| Formula | Symmetry | System | Theory | E_sol(Rh_Si) [eV] | Solution energy of Rh on the Si site at saturation [eV] | ΔV per Rh-for-Si substitution [Å3] |
|---|---|---|---|---|---|---|
| Si3 Y4 | I-43d, No. 220 | Rh in dilute solid solution | r²SCAN | -0.47 | 1.11 | -2.5 |